Formula & Space group & System & Method & Remark & Result \\
\hline
HfSiO$_4$ & I4$_1$/amd & complex formed by an Al atom occupying a Si lattice site and a vacant O site, charge 0, spin 1/2, about Cs symmetry, nucleus: Hf with 7 O at 2.06 to 2.21 Å, 3.05 Å from the atom with the most spin & r2SCAN on HSE06 geometries & - & spin-up minus spin-down electron count in the atom's Voronoi cell 0.088 electrons \\
diamond cubic Si & - & complex formed by an Au substitutional and a Se substitutional, charge 0, spin 1/2, about Cs symmetry, nucleus: Si with 4 Si at 2.32 to 2.36 Å, 3.84 Å from the atom with the most spin, mean of 2 alike & DD-PBE0 on HSE06 geometries & sensitive to the k-mesh & spin-up minus spin-down electron count in the atom's Voronoi cell 0.019 electrons \\
wurtzite AlN & P63mc & B on Al's site next to a vacancy of Al, charge -1, spin 1, about C1 symmetry, nucleus: Al with 4 N at 1.87 to 1.95 Å, 1.95 Å from the atom with the most spin & HSE & - & spin-up minus spin-down electron count in the atom's Voronoi cell 0.002 electrons; spin-up minus spin-down s occupation in the atom's PAW sphere -0.003 electrons; p-projected spin magnetization within the atom's PAW sphere -0.005 electrons; d-projected spin magnetization within the atom's PAW sphere 0.004 electrons \\
BN & F-43m & Cr atom occupying a B lattice site, charge -2, spin 5/2, about Td symmetry, nucleus: Cr with 4 N at 1.88 Å, part of the defect and with the most spin & r2SCAN on HSE06 geometries & - & spin-up minus spin-down electron count in the atom's Voronoi cell 3.509 electrons \\